Calculated properties

| Formula | Symmetry | Method | Remark | ΔE_mix vs. P3m1 InGa2PSb2 and P3m1 AlGa2PSb2 [meV per atom] |
|---|---|---|---|---|
| AlInGa4P2Sb4 | Cm, #8 | DFT (LDA) | doubtful: it includes the strain energy of another functional's geometry | 0.424 |